crystal  space group  experiment  method  G-modulus [GPa]  E-modulus [GPa]
CuZn2V2O8  P-1  -  r²SCAN+U  35  92
tetragonal CdCu2GeTe4  I-42m, #121  -  r2SCAN  23  60
tetragonal Sn2AgTh  P4/mmm, #123  -  r2SCAN  36  93
ZrSnTe4  Cmc21  -  r²SCAN+rVV10  17  41
rhombohedral Sc2AsS  R-3m, #166  -  r2SCAN  66  160
orthorhombic Ti2P  Pnma, #62  -  r2SCAN  93  234
tetragonal In5Ir  I4/mcm, #140  -  PBEsol  25  69
monoclinic ordered AgGaSe1.5S0.5  C2, #5  -  r2SCAN  18  48
ZnIn5  I4/mcm  -  r2SCAN  4  13
hcp Hf  -  shear modulus 55.8 GPa (hcp), Young's modulus 143 GPa (hcp)  r2SCAN  62  157
rhombohedral GeCl  R-3m, #166  -  r²SCAN+D4  11  28
orthorhombic AlW3V4  Pmmm, #47  -  PBEsol  83  223